Calculated properties

Formula; System; Theory; Remark; Result
β-gallia; Cd_{Ga} center, Wyckoff letter i, multiplicity 4, bonded to 6 O, mean bond length 2.00 Å; DD-RSH-CAM; "may be too shallow; the host's gap may be too wide; this method missed its lab check"; "(0/−) CTL above the VBM 2.13 eV; (0/−) CTL below the CBM 3.61 eV"
gaseous InHMe; name: hydrido(methyl)indium; binary-encounter-Bethe (BEB) theory on Hartree-Fock orbitals with an ωB97M-V threshold; not checked against measurements; "σ_ion (total, electron impact, 50 eV) 7.74 Å²; σ_ion (total, electron impact, 70 eV) 7.99 Å²; σ_ion (total, electron impact, 100 eV) 7.66 Å²; σ_ion (total, electron impact, 200 eV) 6.09 Å²; σ_ion (total, electron impact, 500 eV) 3.67 Å²; σ_ion (total, electron impact, 1000 eV) 2.26 Å²"
adlayer of NH2 on the Si-terminated (111) surface of CoSi2; in-plane cell area 1.12 nm²; r2SCAN+rVV10//rev-vdW-DF2; "not checked against measurements; the surface itself rearranges; may be far too high, as forms that rebuild the surface were set aside"; E_form per adsorbate (mean, 17.0 nm⁻², reference states NH3(g), H2(g)) 0.04 eV
a-SiO2 (4.1 OH/nm²); "band of the C-H stretch of CH2 bonded to C and N (the higher in wavenumber of 2 such; one mode per cell) at the reacting site after the step O-H* + Hf(NEtMe)4 → O-Hf(NEtMe)3* + HNEtMe, in-plane cell area of 1.5 nm²"; rev-vdW-DF2; "such values missed their lab check in r2SCAN+rVV10; one small patch, and a learned potential made the glass; the product may have lower forms"; harmonic frequency 2900 1/cm
amorphous In-Ga-Zn-O (In:Ga:Zn = 5:1:3); "O atom (bonded to 3 In and 1 Zn; 3.83 Å from the defect) at interstitial H (charge +1; as a hydroxyl; nearest metals Zn at 2.4 Å, In at 2.7 Å, In at 2.9 Å, In at 2.9 Å and In at 2.9 Å)"; LAK on r2SCAN geometries; "such values missed their lab check; a learned potential made the glass; includes a lasting rearrangement of the glass"; ¹⁷O quadrupolar coupling constant C_Q 2.69 MHz
near-interface oxygen vacancy in a-Al2O3/a-InGa3Zn2O8; 1.3 Å into the amorphous Al2O3 from interface 2, total charge +2, reaction: H in the O vacancy + H on a nearby anion → the vacancy + H2; DFT (r2SCAN); "one path at one site in one model; the reactants have a lower arrangement; only H's modes are counted, with one too many at the saddle; not checked against measurements"; "change in forward barrier height due to zero-point energy, for hydrogen -0.093 eV; zero-point energy contribution to the forward reaction barrier for deuterium -0.066 eV; zero-point energy correction to the reverse barrier for hydrogen 0.022 eV; zero-point energy correction to the reverse barrier for deuterium 0.015 eV; zero-point energy correction to the reaction energy, with hydrogen -0.115 eV; zero-point energy correction to the reaction energy, with deuterium -0.081 eV"
a-InGaO (In:Ga = 1:1); "In atom (bonded to 5 O; to 6 O without the defect; 3.96 Å from the defect) at interstitial H (charge -1; as a hydroxyl; nearest metals Ga at 2.5 Å, In at 2.7 Å, Ga at 2.8 Å, In at 3.1 Å and Ga at 3.3 Å)"; LAK on r2SCAN geometries; "such values missed their lab check, which had only other elements; a learned potential made the glass; it may ionize in a larger cell; metals trap two of the electrons, and in HSE06 such forms are almost never as stable as charge +1; includes a lasting rearrangement of the glass"; C_Q(¹¹⁵In) 229 MHz
TaF5 adsorbed on bare Cu(111); coverage 1.14 per nm², intact; rev-vdW-DF2; -; shortest bond from adsorbate Ta to surface Cu 3.18 Å
amorphous In-Ga-Zn-O (In:Ga:Zn = 3:1:1); In atom (bonded to 6 O at 2.11 to 2.33 Å), quenched structure 1, no defects; r2SCAN with semicore states; "such values missed their lab check, which had only other elements; a learned potential made the glass"; C_Q(¹¹⁵In) -215 MHz
gas-phase reaction Sc(N(CH3)2)3 → Sc(N(CH3)2)2 + N(CH3)2; -; a collision-limit estimate on ωB97M(2)//PBE0-D3(BJ) with Lindemann falloff; not checked against measurements; lg(k_upper / s⁻¹) at 300 °C, 100 Pa of N2 -12.9
nickel disilicide; B step edge (close-packed, triangular microfacet) on the (111) face, fluorite structure, unreconstructed, terrace ending in a whole Si-Ni-Si layer, one layer high, from the vicinal (331) surface with terraces 7.7 Å wide, third lowest-energy edge termination in PBEsol at midway chemical potentials, whose least coordinated atom is Si with 4 neighbours, with 1 more Si atom per period than the crystal and its terraces would have, for the Ni atom with 6 neighbours within 2.80 Å; DFT (PBEsol); -; "outward relaxation perpendicular to the vicinal surface relative to the bulk-terminated position -0.08 Å; mean signed deviation of bond lengths from their bulk values -1.0 %; centre of the occupied d band (ε_d − E_F) -2.76 eV"
phosphosilicate glass with one P to eight Si (modelled as Si32P4O74); reaction P-O + NH3 → P-NH2 + H-O of one molecule with one P-O bond, at one 1.59 Å bond picked for a low transition state, with the attacked P bonded to 4 O, and the leaving O to 2 P at an angle of 132° to the bond; r2SCAN+rVV10; "the glass is a bond-switching model; the highest of 2 saddles; a higher saddle may lie on the way"; calculated Γ-point band gap of the cell at the transition state 4.98 eV